Calculated properties

- cubic LaFe4Sb12 [#204], ruthenium replacing iron, 25% Ru: PBE (remark: doubtful) electronic DOS in a window of about ±0.4 eV centered on the Fermi energy 0.349 states/eV per atom, spin polarization around the Fermi energy -10.13 %
- SnPtTeSSe2, neutral Te vacancy in a sheet, 36-atom cell, from the pure elements: PBEsol formation energy E_f 1.63 eV